{"formula": "thermal ALD of CuAl2 on Al/Cu-terminated θ-CuAl2(101) from [CuI]3, then Al(CH3)3", "case": "doses: 10 Pa for 2 s then 100 Pa for 10 s, with 5 s purges", "xc": "a mean-field microkinetic model on optB88-vdW//rev-vdW-DF2 (worse than guessing on published processes)", "remark": "this model missed its lab check; growth may be false or begin too cold, as the functionals may put it too far downhill; growth from the precursor alone may be false; saturation is unsure, as dense layers rebuild the surface; unlimited, CVD-like growth from an endless supply of gas, off the film's composition, with solid C favoured; not yet steady", "net number of Al atoms deposited per unit area per cycle at 200 °C [atoms/nm²]": 0.0097, "net number of Cu atoms deposited per unit area per cycle at 200 °C [atoms/nm²]": 4.2}
{"formula": "thermal ALD of NiAl on Al/Ni-terminated NiAl(110) from Ni(dmap)2, then Al(CH3CH(CH2)CH3)3", "case": "doses: 10 Pa for 2 s then 100 Pa for 10 s, with 5 s purges, dmap: 1-dimethylamino-2-propoxide", "xc": "a mean-field microkinetic model on r2SCAN+rVV10//rev-vdW-DF2 (worse than guessing on published processes)", "remark": "this model missed its lab check; growth from the precursor alone may be false; the model has no sink for the precursor's carbon, so any that stays limits growth; no growth of NiAl, with solid C favoured; that may be false, as this functional puts deposition too far uphill", "net number of Al atoms deposited per unit area per cycle at 100 °C [atoms/nm²]": 0.00, "net number of Ni atoms deposited per unit area per cycle at 100 °C [atoms/nm²]": 0.00, "net number of Al atoms deposited per unit area per cycle at 200 °C [atoms/nm²]": 0.00, "net number of Ni atoms deposited per unit area per cycle at 200 °C [atoms/nm²]": 0.00}